Computed values

wurtzite GaN, Ir interstitial (Ir_i), charge 0, spin 1/2, about Cs symmetry, nucleus: N with 3 Ga at 1.88 to 2.02 Å and 1 Ir at 1.99 Å, 1.99 Å from the atom with the most spin, mean of 2 alike / HSE / isotropic ¹⁴N hyperfine coupling a 7.92 MHz / axial ¹⁴N hyperfine coupling b (A∥ = a + 2b) 9.91 MHz / quadrupole coupling eQVzz/h of ¹⁴N -1.13 MHz / field-gradient asymmetry η 0.42 / net spin on the atom (in its Voronoi cell) 0.189 electrons / net s spin on the atom (in its PAW sphere) 0.005 electrons
VSi2 (P6222), free-standing 1.9 nm thick (0001) film, 9 atomic layers / PBEsol on rescaled r²SCAN geometries / largest atomic magnetic moment 1.04 μB / lowest atomic magnetic moment (negative if opposed to the largest) -0.01 μB / net sum of the atomic magnetic moments (per 27-atom cell) 2.47 μB
O-vacancy defect near the interface of an amorphous ZrO2 film on amorphous SiO2, site in the amorphous ZrO2 film, 4.0 Å off interface 2, CN = 3 (Zr) / HSE (remark: one site in one model; the glass itself may hold the carrier; this method missed its lab check) / vertical level above valence band of amorphous ZrO2 (charge -1 to 0) 3.84 eV / relaxation energy after the vertical transition (charge -1 to 0) 0.93 eV / mass-weighted displacement ΔQ between the charge states (0/-1) 2.9 amu^½ Å
pristine silver (111) substrate, surface Ag atom (bonded to 9 Ag, and to O of the adsorbate; level with the adsorbate-free surface's top heavy atom) beside the adsorbed product of the step MoO2Cl2 → MoO2Cl* + Cl*, coverage 0.87 × 10¹⁴ cm⁻² / RPBE ΔSCF on r²SCAN+rVV10 geometries (remark: its lab check passed, but had no case like this; the product may have lower forms) / core-level Ag 3d5/2 binding energy (from the Fermi level, calibrated to one measured line) 368.19 eV / core-level Ag 3d5/2 binding-energy shift (relative to the substrate's own line) -0.12 eV
Ge(100)(2×1) with two H atoms per dimer (one on each Ge), etch step (*Ge)2(*GeH)Ge(OH) + H2O(g) + H2O(g) → (*Ge)2Ge(OH)2 + *GeH2 + H2O(g) (H2O breaking the Ge-Ge dimer bond, with a second H2O as the proton's relay), simulation cell of 1.28 nm² / HSE06-D3(BJ)//r²SCAN+rVV10 (remark: r2SCAN+rVV10 missed its lab check on barriers) / activation barrier (from the adsorbed state) 1.26 eV / transition-state energy (relative to the separated reactants) 0.36 eV / reverse barrier (from the adsorbed products) 0.85 eV
monoclinic HfO2, Ba on the Hf site adjacent to Sn on the Hf site (Ba_Hf–Sn_Hf), charge -1, spin 1/2, about C1 symmetry, nucleus: Hf with 8 O at 2.05 to 2.85 Å, 2.14 Å from the atom with the most spin / HSE (remark: the isotropic part lacks core polarization) / principal ¹⁷⁷Hf hyperfine value (smallest in size) -9.73 MHz / principal ¹⁷⁷Hf hyperfine value (middle in size) -10.3 MHz / principal ¹⁷⁷Hf hyperfine value (largest in size) -11.6 MHz
w-AlN, Ge on the Al site adjacent to Li on the Al site (Ge_Al–Li_Al), charge +1, spin 1, about C1 symmetry, nucleus: Al with 4 N at 1.87 to 1.89 Å, 1.89 Å from the atom with the most spin, mean of 2 alike / DD-PBE0 on HSE06 geometries (remark: the ground state is unsure; the isotropic part lacks core polarization) / isotropic ²⁷Al hyperfine coupling a -13.3 MHz / axial ²⁷Al hyperfine coupling b (A∥ = a + 2b) 0.61 MHz
ZrHfO4 (Pc, monoclinic), Al on the Hf site adjacent to W on the Hf site (Al_Hf–W_Hf), polar orthorhombic, layer-by-layer Hf/Zr ordering on (001), defect charge +1 / r²SCAN / Bader charge of O (one atom 4.1 Å from the defect's centre) -1.33 e / Bader charge of Zr (one atom 4.5 Å from the defect's centre) 2.67 e / Bader charge of Zr (one atom 5.0 Å from the defect's centre) 2.68 e
bare TiN(100), F atom (in C5H2F5O2; bonded to C, and to Ti of the surface) of reacted hexafluoroacetylacetone (enol) (split into C5H2F5O2 (on Ti) and F (on Ti)), coverage 0.86 per nm² / r²SCAN ΔSCF on r²SCAN+rVV10 geometries (remark: not checked against measurements; other products may be lower) / core-level F 1s binding-energy shift (relative to F bonded to C in gaseous Hhfac, F-C 1.35 Å, after adding the adsorbate-free surface's work function) -3.64 eV / initial-state part of the F 1s shift (relative to F bonded to C in gaseous Hhfac, F-C 1.35 Å, after adding the adsorbate-free surface's work function) -1.01 eV / final-state (screening) part of the F 1s shift (relative to F bonded to C in gaseous Hhfac, F-C 1.35 Å, after adding the adsorbate-free surface's work function) -2.63 eV
*CH3CCC(CH3)O → *CH3CCCCH3 + *O on the Co/Si-terminated CoSi2(110) facet / optB88-vdW//rev-vdW-DF2 (remark: not checked against measurements) / reaction energy (each species adsorbed separately) -0.82 eV
the aqueous equilibrium [Au(C2H5NO2)(OH)(H2O)2]²⁺ + C2H4NO2⁻ ⇌ [Au(C2H4NO2)2]⁺ + 3 H2O, ligand, in any protonation state: glycinate / ωB97M-V/SMD//B3LYP-D4 with 12 explicit outer waters plus a DLPNO-CCSD(T) correction found without them (remark: the same calculation in ωB97M-V/SMD missed its lab check; the method's mean absolute error on like measurements is 2.3 log units; a structure keeps a stray imaginary mode) / log10 of the binding constant at 25 °C 19.5
(01-12) surface of α-AlF3 at its hexacoordinate site, reaction Al* + 3 F* + 2 Ga(NMe2)3(g) → Al vacancy + AlF(NMe2)2(g) + 2 GaF(NMe2)2(g) at a top Al atom (originally bonded to 6 F), surface area of 1.92 nm² per cell / HSE06-D3(BJ)//r²SCAN+rVV10 (remark: r2SCAN+rVV10 missed its lab check on which materials etch) / overall reaction energy per atom removed 5.82 eV
tetragonal P4mm PbZr0.5Ti0.5O3(001) ferroelectric capacitor with Ir(001) electrodes under short-circuit boundary conditions, 16 cation planes thick, ending in (Zr,Ti)O2 below and PbO above, ordered alloy, fcc Ir strained to fit the film, abrupt single-domain model, polarized toward the top interface / RPBE on r²SCAN+rVV10 geometries (remark: the same calculation in HSE06 missed its lab check) / electron barrier (interface that the polarization points away from) 1.03 eV / electron barrier (interface that the polarization points toward) 1.22 eV / hole barrier (interface that the polarization points away from) 1.46 eV / hole barrier (interface that the polarization points toward) 1.27 eV
Si2N2O, lattice Si atom given an initial recoil energy, sinoite-type, c < b < a setting, N_3O_1 site, 200-atom supercell, 0 K, PKA direction ~3° from [-100], 15° from a nearest-neighbour bond direction, impact parameter 0.2 Å to the Si atom 3.1 Å ahead, one run with a 27.1 eV PKA / r²SCAN molecular dynamics / kinetic energy of the struck atom (at 36.25 fs) 0.15 eV / kinetic energy of the struck atom (at 55.55 fs) 0.25 eV / kinetic energy of the struck atom (at 82.85 fs) 1.80 eV / kinetic energy of the struck atom (at 124.16 fs) 1.31 eV / kinetic energy of the struck atom (at 185.35 fs) 0.08 eV / kinetic energy of the struck atom (at 276.58 fs) 0.06 eV
amorphous Hf2Si2O5N2, reaction Hf-O + NH3 → Hf-NH2 + H-O of one molecule with one Hf-O bond, at one 1.96 Å bond picked for a low product, with the attacked Hf bonded to 6 O, and the leaving O to 2 Hf at an angle of 147° to the bond / r²SCAN+rVV10 (remark: not checked against measurements; a learned potential made the glass; other bonds change too; the search is unsure in glasses with a metal) / energy of the molecule beside the bond before it reacts (relative to the free gas and the empty glass) -1.48 eV
homogeneous gas reaction in which Ni(CO)3 oxidatively adds SiHCl3 to afford NiH(SiCl3)(CO)3 / ωB97X-D3(BJ) (remark: the bond is only partly broken in the product) / reaction entropy at 298 K and 1 bar -162.4 J/(mol K) / zero-point contribution to the reaction enthalpy 3.1 kJ/mol